Calculated properties

Crystal, Space group, System, Functional, Remark, Result, measured
awaruite (FeNi3), -, -, DFT-PBE, -, "near-Fermi-level density of states (DOS, window half-width ≈ 0.2 eV) 0.766 states/eV per atom; electron spin polarization in an energy window around EF -60.84 %; largest single-site spin moment (m_max) 2.900 μ_B", "ordered moment 2.99 μB (Cu3Au type, for Fe, ordered state)"
VW, #65, +2% biaxial strain in the (001) plane, DFT-r2SCAN, -, calculated Eg 0.00 eV, -
MgZnO2, P3m1, -, MACE-MPA-0 (machine-learned potential), -, Hill-averaged shear modulus GH 43.37 GPa; aggregate Young's modulus Y (VRH) 116.7 GPa; relative energy vs. the Pmn21 polymorph -3.26 meV per atom, -
HfAsI, #156, -, PET-OMAD-S+D3(BJ) (machine-learned potential), -, frequency of the lowest Γ-point optical mode (negative values denote imaginary frequencies) 86.70 cm^-1, -
MgYAuPb, F-43m, -1% biaxial strain in the (001) plane, DFT-PBE, -, crystal density 9.136 g/cm³; ⟨dNN⟩ 3.126 Å; shortest Y–neighbor distance in the first coordination shell 3.126 Å; longest center-to-vertex distance in the Y coordination polyhedron 3.126 Å; lattice strain Δd/d0 of the (001) planes 1.578 %, -
ZrW2N3, #139, -, r2SCAN+D3(BJ)+SOC, doubtful: it includes the strain energy of another functional's geometry, formation energy -0.53 eV per atom, -
Pd2AuNiGe2, #187, -, DFT-PBEsol, -, "near-Fermi-level density of states (DOS, window half-width ≈ 0.2 eV) 0.531 states/eV per atom", -
cotunnite-type SrH2, Pnma, -, DFT-PBE, -, hole eff. mass (directional harmonic avg.) 3.692 mₑ, -